We ran r2SCAN+rVV10 on YSnOSe2 (space group P4/nmm) and found that its lightness (L*) is 50, its a* (CIELAB colour) is 0.00, its yellowness (b*) is -17 and its metric chroma C*ab is 17.

When BaSrSn4 (space group P2/m) is calculated with DFT (r2SCAN), the lightness (L*) is 76, the a* (CIELAB colour) is -1, the yellowness (b*) is -2 and the metric chroma C*ab is 2.

When Rh6SiB3 (space group P21/m) is calculated with DFT (r2SCAN), the lightness (L*) is 74, the a* (CIELAB colour) is 3, the yellowness (b*) is 6 and the metric chroma C*ab is 7.

We ran DFT (r2SCAN) on Pd₆Cu₅Ge (space group Cmmm, no. 65) and found that its lightness (L*) is 82, its a* (CIELAB colour) is 1, its yellowness (b*) is 7 and its metric chroma C*ab is 7.

We ran DFT (r2SCAN) on Ta7Nb5 (space group Immm) and found that its lightness (L*) is 72, its a* (CIELAB colour) is 6, its yellowness (b*) is -4 and its metric chroma C*ab is 7.

When Y₂NiPt₄Al₃ (space group P4̄m2, no. 115) is calculated with DFT (r2SCAN), the lightness (L*) is 80, the a* (CIELAB colour) is 0.00, the yellowness (b*) is 7 and the metric chroma C*ab is 7.

When Y₄Ag₃In (space group R3̄m, no. 166) is calculated with DFT (r2SCAN), the lightness (L*) is 71, the a* (CIELAB colour) is 3, the yellowness (b*) is 5 and the metric chroma C*ab is 6.

When Sr₃Fe₂ZrO₉ (space group P3̄m1, no. 164) is calculated with r2SCAN+U, the lightness (L*) is 42, the a* (CIELAB colour) is 11, the yellowness (b*) is -15 and the metric chroma C*ab is 19.

When LaMnSi (space group P4/nmm, no. 129) is calculated with DFT (r2SCAN), the lightness (L*) is 75, the a* (CIELAB colour) is -1, the yellowness (b*) is 2 and the metric chroma C*ab is 2.

When Ca₃Au₂Sb (space group P3̄m1, no. 164) is calculated with DFT (r2SCAN), the lightness (L*) is 77, the a* (CIELAB colour) is 5, the yellowness (b*) is 5 and the metric chroma C*ab is 7.

We ran DFT (r2SCAN) on SrMgAgIn₂ (space group Imm2, no. 44) and found that its lightness (L*) is 81, its a* (CIELAB colour) is -1, its yellowness (b*) is 3 and its metric chroma C*ab is 3.

We ran DFT (r2SCAN) on Th2Hg (space group I4/mcm) and found that its lightness (L*) is 89, its a* (CIELAB colour) is 0.00, its yellowness (b*) is 2 and its metric chroma C*ab is 2.